Computed values

compound, system, functional, remark, result
amorphous SiO2 with 4.1 OH per nm², "reaction CoCp(CO)2 → Co(C5H5)(CO)* + CO (CoCp(CO)2 = dicarbonyl(cyclopentadienyl)cobalt), 1.45 nm² cell, gas at 10 Pa", transition-state theory on optB88-vdW//r2SCAN+rVV10, r2SCAN+rVV10 missed its lab check on sticking probabilities; one patch of a glass that a learned potential made; the slab has a lower form; with estimated vibrations, "log₁₀ of the net reaction rate per surface site (s⁻¹) at 150 °C, side reactions ignored -14.5; log₁₀ of the net reaction rate per surface site (s⁻¹) at 250 °C, side reactions ignored -11.7; log₁₀ of the net reaction rate per surface site (s⁻¹) at 350 °C, side reactions ignored -9.9; log₁₀ of the net reaction rate per surface site (s⁻¹) at 450 °C, side reactions ignored -8.5"
pristine TiN(100), "reaction GaMe3 → GaMe2* + Me* (GaMe3 = trimethylgallium), surface cell area 1.16 nm², p = 10 Pa", transition-state theory on r2SCAN+rVV10, "this method missed its lab check on sticking probabilities; the product can fall back, so it assumes a further step that takes 1 s; the saddle may be that of another motion; with estimated vibrations", "log₁₀ of the net reaction rate per surface site (s⁻¹) at 150 °C, side reactions ignored -6.9; log₁₀ of the net reaction rate per surface site (s⁻¹) at 250 °C, side reactions ignored -6.2; log₁₀ of the net reaction rate per surface site (s⁻¹) at 350 °C, side reactions ignored -7.5; log₁₀ of the net reaction rate per surface site (s⁻¹) at 450 °C, side reactions ignored -8.5"
clean Ru(0001) surface, "reaction [C6H6N]* + HfCp2Cl2 → Cl* + [C6H6N]Hf(C5H5)2Cl* (HfCp2Cl2 = dichlorobis(cyclopentadienyl)hafnium) at a full inhibitor layer of aniline (bound by aniline → C6H6N* + ½ H2; 1.9 per nm²), surface cell area 1.57 nm², p = 10 Pa", transition-state theory on r2SCAN+rVV10, "not checked against measurements; the product can fall back, so it assumes a further step that takes 1 s; with estimated vibrations", "log₁₀ of the net reaction rate per surface site (s⁻¹) at 150 °C, side reactions ignored 2.6; log₁₀ of the net reaction rate per surface site (s⁻¹) at 250 °C, side reactions ignored -0.6; log₁₀ of the net reaction rate per surface site (s⁻¹) at 350 °C, side reactions ignored -2.8"
clean Cu(111) surface, "reaction RuO4 → RuO4* (between the inhibitors) at a full inhibitor layer of aniline (bound by aniline → C6H6N* + ½ H2; 5.4 per nm²), less one molecule per cell,, surface cell area 1.48 nm², p = 10 Pa", transition-state theory on rev-vdW-DF2//r2SCAN+rVV10, "not checked against measurements; from a constrained structure, not a true saddle; the adsorbed precursor is ionized, so this holds only at about one per cell; the top may be a constrained point on the way into the layer; with estimated vibrations", "log₁₀ of the net reaction rate per surface site (s⁻¹) at 150 °C, side reactions ignored -7.5; log₁₀ of the net reaction rate per surface site (s⁻¹) at 250 °C, side reactions ignored -6.0; log₁₀ of the net reaction rate per surface site (s⁻¹) at 350 °C, side reactions ignored -4.9"
"W(110)-(2×1)-O (0.5 ML, threefold hollow sites)", "reaction BuSH → SBu* + H* (by S-H scission, with the H going to the surface's O; BuSH = butanethiol), surface cell area 1.13 nm², p = 10 Pa", transition-state theory on r2SCAN+rVV10, "this method missed its lab check on sticking probabilities; the product can fall back, so it assumes a further step that takes 1 s; with estimated vibrations", "log₁₀ of the net reaction rate per surface site (s⁻¹) at 150 °C, side reactions ignored 3.1; log₁₀ of the net reaction rate per surface site (s⁻¹) at 250 °C, side reactions ignored 1.4; log₁₀ of the net reaction rate per surface site (s⁻¹) at 350 °C, side reactions ignored -1.0; log₁₀ of the net reaction rate per surface site (s⁻¹) at 450 °C, side reactions ignored -2.7"
a-HfO2 slab with 6.7 surface OH per nm², "reaction O-[C3H9Si]* + MoCl5 → O-MoCl4* + [C3H9Si]Cl at a full inhibitor layer of (dimethylamino)trimethylsilane (bound by SiMe3(NMe2) + H* → SiC3H9* + C2H7N; 2.5 per nm²), less one molecule per cell,, surface cell area 1.19 nm², p = 10 Pa", transition-state theory on HSE06-D3(BJ)//r2SCAN+rVV10, not checked against measurements; one patch of a glass that a learned potential made; other bonds change too; with estimated vibrations, "log₁₀ of the net reaction rate per surface site (s⁻¹) at 250 °C, side reactions ignored -11.3; log₁₀ of the net reaction rate per surface site (s⁻¹) at 400 °C, side reactions ignored -5.9; log₁₀ of the net reaction rate per surface site (s⁻¹) at 550 °C, side reactions ignored -2.5"
"NH2/NH-terminated amorphous Si3N4 (4.3 NH2/nm², 4.3 NH/nm²)", "reaction [C11H19O2]* + Ru(EtCp)2 → EtCp* + [C11H19O2]Ru(EtCp) (Ru(EtCp)2 = bis(ethylcyclopentadienyl)ruthenium) at a full inhibitor layer of 2,2,6,6-tetramethyl-3,5-heptanedione (enol) (bound by Hthd + NH2* → C11H19O2* + NH3; 1.7 per nm²), surface cell area 1.16 nm², p = 10 Pa", transition-state theory on r2SCAN+rVV10, "not checked against measurements; from a constrained structure, not a true saddle; its edge-sharing tetrahedra may be unusually reactive; one patch of a glass that a learned potential made; the final products' energy is unknown; the slab has a lower form; with estimated vibrations", "log₁₀ of the net reaction rate per surface site (s⁻¹) at 150 °C, side reactions ignored -118.3; log₁₀ of the net reaction rate per surface site (s⁻¹) at 250 °C, side reactions ignored -96.0; log₁₀ of the net reaction rate per surface site (s⁻¹) at 350 °C, side reactions ignored -80.8"
a-Ta2O5 slab with 4.7 surface OH per nm², "reaction O-[C4H12NSi]* + Ru(EtCp)2 → O-Ru(EtCp)* + [C4H12NSi]EtCp (Ru(EtCp)2 = bis(ethylcyclopentadienyl)ruthenium) at a full inhibitor layer of bis(dimethylamino)dimethylsilane (bound by SiMe2(NMe2)2 + H* → SiC4H12N* + C2H7N; 3.1 per nm²), surface cell area 1.27 nm², p = 10 Pa", transition-state theory on optB88-vdW//r2SCAN+rVV10, "not checked against measurements; from a constrained structure, not a true saddle; one patch of a glass that a learned potential made; the final products' energy is unknown; the slab has a lower form; with estimated vibrations", "log₁₀ of the net reaction rate per surface site (s⁻¹) at 150 °C, side reactions ignored -62.4; log₁₀ of the net reaction rate per surface site (s⁻¹) at 250 °C, side reactions ignored -50.9; log₁₀ of the net reaction rate per surface site (s⁻¹) at 350 °C, side reactions ignored -43.1"
amorphous Al2O3 with 7.2 OH per nm², "reaction [C6H4N3]* + Mo(CO)6 → [C6H4N3]Mo(CO)5* + CO at a full inhibitor layer of benzotriazole (bound by benzotriazole + OH* → C6H4N3* + H2O; 3.6 per nm²), less one molecule per cell,, 1.11 nm² cell, gas at 10 Pa", transition-state theory on r2SCAN+rVV10, not checked against measurements; an unconfirmed saddle; one patch of a glass that a learned potential made; the slab has a lower form; with estimated vibrations, "log₁₀ of the net reaction rate per surface site (s⁻¹) at 150 °C, side reactions ignored -9.2; log₁₀ of the net reaction rate per surface site (s⁻¹) at 250 °C, side reactions ignored -7.5; log₁₀ of the net reaction rate per surface site (s⁻¹) at 350 °C, side reactions ignored -6.3"